Calculated properties

Formula  System  Method  Remark  Result
polar orthorhombic (Pca21) Hf0.5Zr0.5O2 with Ge on 6.25% of the cation sites  (001) film at +1% biaxial strain, one quasi-random Hf15Zr15Ge2O64 cell, uniform polarization reversal with the polar and spacer layers swapping roles  LDA  not checked against measurements  energy barrier for polarization reversal 18.2 meV per formula unit; total energy change on polarization reversal with the dopant configuration frozen -0.2 meV per formula unit; Ps = ΔP/2 along the c axis 45.0 μC/cm²
Mg-doped polar orthorhombic ZrO2 (Pca2₁) with Mg on 3.12% of cation sites and charge-compensating vacancies on 1.56% of O sites  (001) layer under equibiaxial strain of -2%, one Zr31MgO63 special quasi-random cell, domain-wall-free switching with interchange of spacer and polar sublayers  LDA  not checked against measurements  energy barrier for polarization reversal 42.1 meV per formula unit; total energy change on polarization reversal with the dopant configuration frozen 26.8 meV per formula unit; Ps = ΔP/2 along the c axis 56.7 μC/cm²
wurtzite GaN doped with 50% Sc on the cation sites  (0001) film, 0% biaxial strain, Ga24Sc24N48 SQS cell, homogeneous polarization switching via the h-BN-like structure  PBEsol  not checked against measurements  energy barrier for polarization reversal 157.8 meV per formula unit; total energy change on polarization reversal with the dopant configuration frozen 1.5 meV per formula unit
wurtzite ZnO doped with 25% Mg on the cation sites, with the dopants aligned in continuous columns along the c axis  Zn36Mg12O48 cell at zero stress, uniform ferroelectric switching through the h-BN-like structure  r²SCAN+rVV10  not checked against measurements  energy barrier for polarization reversal 68.4 meV per formula unit; total energy change on polarization reversal with the dopant configuration frozen 0.0 meV per formula unit
Ti-doped wurtzite Zn0.67Mg0.33O with Ti on 2.08% of cation sites and charge-compensating vacancies on 2.08% of cation sites  unstressed, one Zn30Mg16TiO48 SQS, uniform polarity inversion across the flat-layer hexagonal state  HSE06 on r²SCAN+rVV10 geometries  not checked against measurements  energy barrier for polarization reversal 48.2 meV per formula unit
Sc-doped polar orthorhombic Hf0.5Zr0.5O2 (Pca2₁) with Sc on 6.25% of cation sites and charge-compensating vacancies on 1.56% of O sites  uniform switching through the tetragonal structure, (001) film, ε_biax = -2%, one quasirandom Hf15Zr15Sc2O63 cell  PBEsol  not checked against measurements  energy barrier for polarization reversal 44.4 meV per formula unit; total energy change on polarization reversal with the dopant configuration frozen 6.1 meV per formula unit; Ps = ΔP/2 along the c axis 56.3 μC/cm²
wurtzite GaN doped with 16.7% La on the cation sites  (0001) film, +1% biaxial strain, Ga40La8N48 SQS cell, homogeneous polarization switching via the h-BN-like structure  r2SCAN  not checked against measurements  energy barrier for polarization reversal 412.5 meV per formula unit; total energy change on polarization reversal with the dopant configuration frozen 8.2 meV per formula unit; Ps = ΔP/2 along the c axis 115.7 μC/cm²
Sr-doped polar orthorhombic ZrO2 (Pca2₁) with Sr on 3.12% of cation sites and charge-compensating vacancies on 1.56% of O sites  biaxially strained (-2%) (111) film, single Zr31SrO63 SQS, coherent polarization reversal, O-crossing path through Pbcm (cation planes traversed)  r²SCAN+rVV10  not checked against measurements  energy barrier for polarization reversal 114.0 meV per formula unit; total energy change on polarization reversal with the dopant configuration frozen -1.5 meV per formula unit; Ps = ΔP/2 along the c axis 62.3 μC/cm²; spontaneous polarization Ps perpendicular to the film plane 37.1 μC/cm²
wurtzite Ga0.75Sc0.25N doped with 4.17% Gd on the cation sites  unstressed, one Ga34Sc12Gd2N48 SQS, uniform polarity inversion across the flat-layer hexagonal state  r²SCAN+rVV10  not checked against measurements  energy barrier for polarization reversal 249.8 meV per formula unit; total energy change on polarization reversal with the dopant configuration frozen 5.0 meV per formula unit
polar orthorhombic (Pca21) Hf0.5Zr0.5O2 with Te on 6.25% of the cation sites  zero stress, one Hf15Zr15Te2O64 SQS supercell, coherent switching path through the t-phase  r2SCAN  not checked against measurements  energy barrier for polarization reversal 76.0 meV per formula unit; total energy change on polarization reversal with the dopant configuration frozen 3.3 meV per formula unit; Ps = ΔP/2 along the c axis 48.0 μC/cm²
wurtzite Al0.67Sc0.33N with Y on 2.08% of the cation sites  stress-free, one quasi-random Al31Sc16YN48 cell, uniform polarization reversal through the layered hexagonal structure  r²SCAN+rVV10  not checked against measurements  energy barrier for polarization reversal 84.9 meV per formula unit; total energy change on polarization reversal with the dopant configuration frozen 4.1 meV per formula unit
polar orthorhombic (Pca21) Hf0.5Zr0.5O2 with Ge on 18.8% of the cation sites  stress-free, one quasi-random Hf13Zr13Ge6O64 cell, uniform polarization reversal with oxygen crossing the cation planes, through Pbcm  PBEsol  not checked against measurements; the polar phase is strongly distorted  energy barrier for polarization reversal 181.9 meV per formula unit; total energy change on polarization reversal with the dopant configuration frozen -13.5 meV per formula unit; Ps = ΔP/2 along the c axis 96.3 μC/cm²
polar orthorhombic HfO2 whose cation sites are 12.5% Gd and 6.25% Ti, with 3.12% of the O sites vacant to compensate  zero external stress, single Hf26Gd4Ti2O62 SQS cell, lowest-lying free (unconstrained) switching path found, 32-f.u. cell  PBEsol  not checked against measurements; the polar phase is strongly distorted  energy barrier for polarization reversal 52.0 meV per formula unit
polar orthorhombic (Pca21) Hf0.5Zr0.5O2 with Ce on 6.25% of the cation sites  (001) epitaxial film, -3% biaxial strain, alloy modeled by one Hf15Zr15Ce2O64 SQS, polarization reversal of 32 formula units along the lowest path found without constraints  r²SCAN+rVV10  not checked against measurements; the path passes a structure below both polar states  energy barrier for polarization reversal 29.7 meV per formula unit
wurtzite AlN with Zn on 25% of the cation sites and Ti on 25% of the cation sites  stress-free, one quasi-random Al24Zn12Ti12N48 cell, lowest unconstrained path found for polarization reversal in 48 formula units  LDA  not checked against measurements; may be too low  energy barrier for polarization reversal 74.4 meV per formula unit
polar orthorhombic (Pca21) Hf0.5Zr0.5O2 with Ti on 6.25% of the cation sites  (001) epitaxial film, -1% biaxial strain, alloy modeled by one Hf15Zr15Ti2O64 SQS, polarization reversal of 32 formula units along the lowest path found without constraints  PBEsol  not checked against measurements; the path passes a structure below both polar states  energy barrier for polarization reversal 30.3 meV per formula unit
wurtzite AlN doped with 16.7% Gd on the cation sites  (0001) film, +3% biaxial strain, Al40Gd8N48 SQS cell, homogeneous polarization switching via the h-BN-like structure  PBEsol  not checked against measurements  energy barrier for polarization reversal 214.8 meV per formula unit; total energy change on polarization reversal with the dopant configuration frozen 3.3 meV per formula unit
ZrO2 in the polar orthorhombic Pca2_1 structure doped with Si at 3.12% of cation sites and containing uncompensated O vacancies at 1.56% of O sites  0 GPa, one Zr31SiO63 quasirandom supercell, spatially uniform +P to −P switching, cross-plane oxygen motion through Pbcm  r²SCAN+rVV10  not checked against measurements  energy barrier for polarization reversal 141.2 meV per formula unit; total energy change on polarization reversal with the dopant configuration frozen 19.3 meV per formula unit; Ps = ΔP/2 along the c axis 70.5 μC/cm²
wurtzite ZnO doped with 66.7% Mg on the cation sites  (0001) film, +1% biaxial strain, Mg32Zn16O48 SQS cell, homogeneous polarization switching via the h-BN-like structure  r²SCAN+rVV10  not checked against measurements  energy barrier for polarization reversal 78.5 meV per formula unit; total energy change on polarization reversal with the dopant configuration frozen -0.2 meV per formula unit
Be-doped polar orthorhombic HfO2 (Pca2₁) with Be on 6.25% of cation sites and charge-compensating vacancies on 3.12% of O sites  0 GPa, one Hf30Be2O62 quasirandom supercell, spatially uniform +P to −P switching, cross-plane oxygen motion through Pbcm  LDA  not checked against measurements  energy barrier for polarization reversal 154.1 meV per formula unit; total energy change on polarization reversal with the dopant configuration frozen 31.0 meV per formula unit; Ps = ΔP/2 along the c axis 69.3 μC/cm²
polar orthorhombic (Pca21) HfO2 with Sn on 3.12% of the cation sites and uncompensated vacancies on 3.12% of the O sites  stress-free, one quasi-random Hf31SnO62 cell, uniform polarization reversal through the tetragonal structure  HSE06 on r²SCAN+rVV10 geometries  not checked against measurements  energy barrier for polarization reversal 47.7 meV per formula unit
wurtzite AlN with Mg on 16.7% of the cation sites and Si on 16.7% of the cation sites  stress-free, one quasi-random Al32Mg8Si8N48 cell, lowest unconstrained path found for polarization reversal in 48 formula units  r²SCAN+rVV10  not checked against measurements  energy barrier for polarization reversal 83.1 meV per formula unit
Ta- and N-doped o-ZrO2 (Pca2₁), Ta on 12.5% of cation sites and N on 6.25% of anion sites  0 GPa, one Zr28Ta4O60N4 quasirandom supercell, spatially uniform +P to −P switching, cross-plane oxygen motion through Pbcm  PBEsol  not checked against measurements  energy barrier for polarization reversal 123.7 meV per formula unit; total energy change on polarization reversal with the dopant configuration frozen 8.9 meV per formula unit; Ps = ΔP/2 along the c axis 65.4 μC/cm²
polar orthorhombic (Pca21) ZrO2 with Gd on 3.12% of the cation sites and F on 1.56% of the anion sites  stress-free, one quasi-random Zr31GdO63F cell, uniform polarization reversal with the polar and spacer layers swapping roles  HSE06 on r²SCAN+rVV10 geometries  not checked against measurements  energy barrier for polarization reversal 45.6 meV per formula unit
wurtzite AlN with Mg on 8.33% of the cation sites and Ti on 8.33% of the cation sites  (0001) film at -3% biaxial strain, one quasi-random Al40Mg4Ti4N48 cell, uniform polarization reversal through the layered hexagonal structure  PBEsol  not checked against measurements  energy barrier for polarization reversal 526.4 meV per formula unit; total energy change on polarization reversal with the dopant configuration frozen 5.5 meV per formula unit; Ps = ΔP/2 along the c axis 143.9 μC/cm²
Mn-doped polar orthorhombic Hf0.5Zr0.5O2 (Pca2₁) with Mn on 3.12% of cation sites and charge-compensating vacancies on 1.56% of O sites  zero external stress, single Zr16Hf15MnO63 SQS cell, lowest-lying free (unconstrained) switching path found, 32-f.u. cell  PBEsol  not checked against measurements  energy barrier for polarization reversal 45.3 meV per formula unit
Cr-doped polar orthorhombic ZrO2 (Pca2₁) with Cr on 6.25% of cation sites and charge-compensating vacancies on 1.56% of O sites  zero stress, one Zr30Cr2O63 SQS supercell, coherent switching path through the t-phase  LDA  not checked against measurements  energy barrier for polarization reversal 57.1 meV per formula unit; total energy change on polarization reversal with the dopant configuration frozen 29.3 meV per formula unit; Ps = ΔP/2 along the c axis 49.6 μC/cm²
Mg-doped polar orthorhombic Hf0.5Zr0.5O2 (Pca2₁) with Mg on 3.12% of cation sites and charge-compensating vacancies on 1.56% of O sites  biaxially strained (+2%) (111) film, single Zr16Hf15MgO63 SQS, coherent polarization reversal, O-crossing path through Pbcm (cation planes traversed)  LDA  not checked against measurements  energy barrier for polarization reversal 155.4 meV per formula unit; total energy change on polarization reversal with the dopant configuration frozen -1.3 meV per formula unit; Ps = ΔP/2 along the c axis 69.0 μC/cm²
wurtzite AlN with In on 16.7% of the cation sites  (0001) film at -3% biaxial strain, one quasi-random Al40In8N48 cell, lowest unconstrained path found for polarization reversal in 48 formula units  r²SCAN+rVV10  not checked against measurements  energy barrier for polarization reversal 110.4 meV per formula unit
Mn-doped polar orthorhombic HfO2 (Pca2₁) with Mn on 9.38% of cation sites and charge-compensating vacancies on 4.69% of O sites  zero external stress, one special quasi-random Hf29Mn3O61 cell, domain-wall-free switching with interchange of the spacer and polar layers  HSE06 on r²SCAN+rVV10 geometries  not checked against measurements; the polar phase is strongly distorted  energy barrier for polarization reversal 55.0 meV per formula unit
w-GaN:(Zn,O) with Zn substituting 4.17% of cations and O substituting 4.17% of anions  unstressed, one Ga46Zn2N46O2 SQS, uniform polarity inversion across the flat-layer hexagonal state  LDA  not checked against measurements  energy barrier for polarization reversal 460.1 meV per formula unit; total energy change on polarization reversal with the dopant configuration frozen -0.1 meV per formula unit
Ba-doped polar orthorhombic ZrO2 (Pca2₁) with Ba on 6.25% of cation sites and charge-compensating vacancies on 3.12% of O sites  zero external stress, single Zr30Ba2O62 SQS cell, lowest-lying free (unconstrained) switching path found, 32-f.u. cell  PBEsol  not checked against measurements  energy barrier for polarization reversal 23.2 meV per formula unit